formula & system & method & remark & infrared intensity I$_⊥$ (per cell, field perpendicular to the surface plane) [km/mol] \\
\hline
bare Ru(0001) surface & band of the skeletal bend at O bonded to C and two Ru (mixed with the Ru-C stretch of CH2 bonded to O and Ru; one mode per cell) at the reacting site after the step OMe* → H2C=O* + H* (earlier: OMe is adsorbed alone), in-plane cell area of 1.0 nm² & rev-vdW-DF2 & not checked against measurements; the product may have lower forms & 5.3 \\